{"formula": "MnO₃Sc", "sg": "P2₁/c, monoclinic", "xc": "Boltzmann equation in r²SCAN", "off-diagonal share of the lattice thermal conductivity at room temperature from r2SCAN Boltzmann transport [%]": 26.87, "average relative linewidth ⟨Γ/ω⟩ at room temperature from the r2SCAN phonon Boltzmann equation [%]": 3.45}
{"formula": "AlCNSi", "sg": "P3m1, trigonal", "xc": "Boltzmann equation in r²SCAN", "off-diagonal share of the lattice thermal conductivity at room temperature from r2SCAN Boltzmann transport [%]": 0.00, "lattice thermal conductivity anisotropy ratio κ_max/κ_min at room temperature (BTE, r2SCAN)": 1.44, "lattice thermal conductivity along the least conductive direction at room temperature (r2SCAN) [W m⁻¹ K⁻¹]": 231.9, "average relative linewidth ⟨Γ/ω⟩ at room temperature from the r2SCAN phonon Boltzmann equation [%]": 0.20, "isotropic average of the lattice thermal conductivity tensor at room temperature (Boltzmann transport, r2SCAN meta-GGA) [W m⁻¹ K⁻¹]": 300.65}
{"formula": "O₆Sc₂Se", "sg": "P2₁2₁2₁, orthorhombic", "xc": "Boltzmann equation in r²SCAN", "off-diagonal share of the lattice thermal conductivity at room temperature from r2SCAN Boltzmann transport [%]": 11.56, "lattice thermal conductivity anisotropy ratio κ_max/κ_min at room temperature (BTE, r2SCAN)": 1.31, "lattice thermal conductivity along the least conductive direction at room temperature (r2SCAN) [W m⁻¹ K⁻¹]": 4.14, "average relative linewidth ⟨Γ/ω⟩ at room temperature from the r2SCAN phonon Boltzmann equation [%]": 1.61, "isotropic average of the lattice thermal conductivity tensor at room temperature (Boltzmann transport, r2SCAN meta-GGA) [W m⁻¹ K⁻¹]": 4.59}
{"formula": "TlLaI", "sg": "R-3m", "xc": "Boltzmann equation in r²SCAN+rVV10", "off-diagonal share of the lattice thermal conductivity at room temperature from r2SCAN Boltzmann transport [%]": 3.37, "lattice thermal conductivity anisotropy ratio κ_max/κ_min at room temperature (BTE, r2SCAN)": 4.98, "minimum over directions of the lattice thermal conductivity (LTC) at room temperature using r²SCAN with a dispersion correction [W m⁻¹ K⁻¹]": 0.639, "mean fractional phonon linewidth ⟨Γ/ω⟩ at room temperature from vdW-corrected r²SCAN [%]": 1.1, "isotropic average of the lattice thermal conductivity tensor at room temperature (Boltzmann transport, r2SCAN meta-GGA) [W m⁻¹ K⁻¹]": 2.34}
{"formula": "Li₇NbO₆", "sg": "R3, rhombohedral", "xc": "Boltzmann equation in r²SCAN", "off-diagonal share of the lattice thermal conductivity at room temperature from r2SCAN Boltzmann transport [%]": 20.75, "lattice thermal conductivity anisotropy ratio κ_max/κ_min at room temperature (BTE, r2SCAN)": 1.38, "lowest principal lattice thermal conductivity at room temperature from the phonon Boltzmann equation with r2SCAN force constants [W m⁻¹ K⁻¹]": 3.38, "average frequency-normalised phonon broadening at room temperature at the r2SCAN level [%]": 4.7, "avg. lattice thermal conductivity (LTC) at room temperature with the r2SCAN meta-GGA [W m⁻¹ K⁻¹]": 3.8}
{"formula": "Al₂BaO₈Ti₂", "sg": "P-3, trigonal", "xc": "Boltzmann equation in r²SCAN", "off-diagonal share of the lattice thermal conductivity at room temperature from r2SCAN Boltzmann transport [%]": 8.59, "lattice thermal conductivity anisotropy ratio κ_max/κ_min at room temperature (BTE, r2SCAN)": 1.80, "lowest principal lattice thermal conductivity at room temperature from the phonon Boltzmann equation with r2SCAN force constants [W m⁻¹ K⁻¹]": 2.43, "average relative linewidth ⟨Γ/ω⟩ at room temperature from the r2SCAN phonon Boltzmann equation [%]": 2.07, "isotropic average of the lattice thermal conductivity tensor at room temperature (Boltzmann transport, r2SCAN meta-GGA) [W m⁻¹ K⁻¹]": 3.72, "mean phonon thermal conductivity κph at room temperature and 20 nm grain size calculated with the r2SCAN functional [W m⁻¹ K⁻¹]": 2.31}
{"formula": "Mg₃O₇Ti₂", "sg": "Cmc2₁, orthorhombic", "xc": "Boltzmann equation in r²SCAN", "off-diagonal share of the lattice thermal conductivity at room temperature from r2SCAN Boltzmann transport [%]": 27.64, "lattice thermal conductivity anisotropy ratio κ_max/κ_min at room temperature (BTE, r2SCAN)": 1.11, "lattice thermal conductivity along the least conductive direction at room temperature (r2SCAN) [W m⁻¹ K⁻¹]": 3.66, "average relative linewidth ⟨Γ/ω⟩ at room temperature from the r2SCAN phonon Boltzmann equation [%]": 3.18, "isotropic average of the lattice thermal conductivity tensor at room temperature (Boltzmann transport, r2SCAN meta-GGA) [W m⁻¹ K⁻¹]": 3.82}
{"formula": "K2MnSe2", "sg": "Ibam", "xc": "Boltzmann equation in r²SCAN", "off-diagonal share of the lattice thermal conductivity at room temperature from r2SCAN Boltzmann transport [%]": 10.46, "average relative linewidth ⟨Γ/ω⟩ at room temperature from the r2SCAN phonon Boltzmann equation [%]": 3.16}